Calculated properties

Within r²SCAN+rVV10, Cs₂HfSe₃ in #63 is found to have a shear modulus of 10 GPa and a Young's modulus E of 26 GPa.
Within r²SCAN+rVV10, K₄O₄Th in #114 is found to have a volume per atom of 20.2 Å³/atom.
The (103) surface of Pd₁₃S₂ in #2 was studied in RPBE, where its vacuum work function equals 4.78 eV.
Within the study of adsorption in HSE06 (starting from r²SCAN's structures), the (110) surface of GeTi₃ in #86 is found to have a H adsorption energy (HSE06) of -1.07 eV, a N adsorption energy (HSE06) of -2.12 eV and an E_ads(H) − E_ads(N) (HSE06) of 1.05 eV.
Within HSE06, MgCd2Se3 in Cmc21 is found to have a calculated smallest direct gap of 2.28 eV and a calculated E_gap with SO coupling of 2.15 eV.
Within PBEsol, GaHf in #57 (compare: structure) is found to have a PBEsol band gap of 0.00 eV.
Within r2SCAN, F₆Rb₃Y in #139 is found to have a r2SCAN-calculated ε_inf of 1.88.
A neutral La vacancy in LaAuBi2 in P4/nmm was studied in r²SCAN+rVV10, where its total magnetic moment change ΔM upon vacancy formation equals 0.00 μ_B.